Simulation summary

crystal & space group & case & method & one-dimensional root-mean-square displacement of potassium at 298 K from r2SCAN [Å] \\
\hline
KAg$_3$S$_2$ & P$\bar{3}$m1 & element: K & r2SCAN, harmonic & 0.235 \\